Simulation summary

HCl-adsorbed hydroxylated hexagonal La₂O₃(0001) (0.8 HCl nm⁻², rearranged OH termination), lateral cell area of 1.20 nm² | r²SCAN+rVV10 | q_La from Bader analysis before modification, averaged over surface La that will bond to 1 added Cl: 2.10 e | mean Bader charge of surface La bonded to 1 added Cl, after modification: 2.12 e | dbb(La–O), mean over intact back bonds, before modification, surface La bonded to 1 added Cl: 2.461 Å | mean La–O back-bond length after modification, intact back bonds of surface La bonded to 1 added Cl: 2.501 Å
a-GaZnO (Ga:Zn = 1:5), Ga atom (neighbours O at 1.82, 1.83 and 1.86 Å; H at 1.62 Å; nearest metal Zn at 3.09 Å; 1.39 Å from the defect) at an O vacancy holding two H (charge +2; as one H on metal and a hydroxyl; the missing O was bonded to 2 Ga and 1 Zn; nearest metals Ga at 1.4 Å, Zn at 1.9 Å, Ga at 2.3 Å, Zn at 3.6 Å and Zn at 3.6 Å) | LAK ΔSCF on r²SCAN geometries (remark: not checked against measurements; a learned potential made the glass; includes a lasting rearrangement of the glass; without the cell's charged background, about 0.2 eV higher per unit of positive charge) | core-electron binding energy shift ΔCEBE of Ga 2p from the Ga mean in the defect-free film: 0.23 eV
beta-Ga₂O₃, platinum-on-gallium substitution (PtGa), Ga_oct site, q = +1, 1×10²⁰ defects cm⁻³, without phonon-electron scattering, cell with b < c < a | HSE06 (partly with r²SCAN force constants) + T-matrix and Boltzmann transport (remark: the same calculation in r2SCAN missed its lab check on dopants that give free carriers; the defect's scattering is probably a little low) | lattice contribution to the thermal conductivity parallel to a at 300 K: 11.2 W/m-K | lattice thermal conductivity along the b axis at 300 K: 17.9 W/m-K | lattice contribution to the thermal conductivity normal to both the a and b axes at 300 K: 15.0 W/m-K
SiO₂/4H-SiC stack with (0001) and (000-1) interfaces (model 4), O atom (bonded to 1 C at 1.47 Å and 1 Si at 1.67 Å with an angle of 120°; 0.6 Å into the amorphous SiO2 from the interface at the C face (000-1) of 4H-SiC) in a stack | PBEsol ΔSCF on HSE06 geometries (remark: atoms' shifts narrowly missed their lab check; one small model of the interface) | O 1s core-electron binding energy shift (ΔCEBE), with the a-SiO₂ interior average set to zero: -0.50 eV | initial-state contribution to the O 1s core-level shift relative to the mean line inside the amorphous SiO₂: 0.64 eV | O 1s final-state shift vs. the mean BE inside the a-SiO₂ layer: -1.14 eV
removal of one neutral chlorine atom from ReOCl⁺ in vacuum to leave ReO⁺ | ωB97M-V//ωB97X-D3(BJ) (remark: not checked against measurements; a ground state's spin is unsure) | dissociation energy D_0: 4.26 eV
bimolecular gas-phase exchange MoO₂Br₂ + Zn(C₂H₅)₂ → MoO₂(C₂H₅)Br + Zn(C₂H₅)Br | ωB97X-D3(BJ) | molar activation entropy from infinitely separated reactants along the singlet reaction path at 1 bar and 298 K: -192.0 J/(mol K) | ZPVE term in the enthalpy barrier for the singlet channel with respect to infinitely separated reactants: 3.2 kJ mol⁻¹
CH₂NH on the Si-terminated IrSi(011) surface (axes b < a < c) | detailed balance with unit sticking on optB88-vdW//rev-vdW-DF2 (remark: the same calculation in rev-vdW-DF2 missed its lab check on binding energies) | common logarithm of the desorption rate coefficient k_des in s⁻¹ at 200 °C: 1.5 | common logarithm of the desorption rate coefficient k_des in s⁻¹ at 300 °C: 4.4 | common logarithm of the desorption rate coefficient k_des in s⁻¹ at 400 °C: 6.4
Si(100)-(2×1):H with H–Si–Si–H dimers, C atom (in CH3; bonded to 3 H, and to Si of the surface; one of 2 alike) of reacted InMe3 (split into CH3In (on Si) and 2 × CH3 (on Si)), adsorbed at a surface density of 0.85 × 10¹⁴ per cm² | PBEsol ΔSCF on r²SCAN+rVV10 geometries (remark: its lab check passed, but had no case like this; other products may be lower) | EB(C 1s) (adsorbate-free surface E_vac = 0, calibrated to one experimental line): 288.91 eV
gaseous ZrF(OH)2, name: fluorodihydroxozirconium | CCSD(T)//ωB97X-D3(BJ) (remark: not checked against measurements) | vertical IP: 7.06 eV | adiabatic IP: 6.86 eV | vertical electron affinity: 0.51 eV | adiabatic EA: 0.60 eV | anion vertical detachment energy: 0.91 eV
hydrogenated amorphous silicon carbonitride (SiCN:H) with 39% H (modelled as Si36N22C28H54), reaction Si-CH3 + H2 → Si-H + CH4 of one molecule with one Si-CH3 bond, at one 1.87 Å bond picked as typical, with the attacked Si bonded to 2 N and 2 C, and the leaving C to 3 H and 1 Si at angles of 107°, 111° and 115° to the bond | r²SCAN+rVV10 (remark: this method missed its lab check on reaction energies; the glass is a bond-switching model) | reaction free energy (25 °C, 1 bar of each gas, by-product in the gas phase): -0.14 eV | reaction free energy (400 °C, 1 bar of each gas, by-product in the gas phase): -0.21 eV | reaction free energy (900 °C, 1 bar of each gas, by-product in the gas phase): -0.24 eV
fluorinated α-Al2O3(0001), with 15.3 F per nm², reaction Al(Me2amd)* + 2 F* → Al vacancy + AlF2(Me2amd)(g) (Me2amd = N,N'-dimethylacetamidinate) at a top Al atom (originally bonded to 3 O and 3 F), 1.37 nm² cell | HSE06-D3(BJ)//r²SCAN+rVV10 (remark: not checked against measurements) | energy change on desorption of the etch product: 2.09 eV
I-adsorbed Cu(111) (θ = 13.7 I/nm², initially adsorbate-free surface), lateral cell area of 0.66 nm² | r²SCAN+rVV10 (remark: a rebuilt layer, which a real surface needn't reach; r2SCAN+rVV10's magnetism here may be an artefact) | number of severed backbonds in the slab cell: 23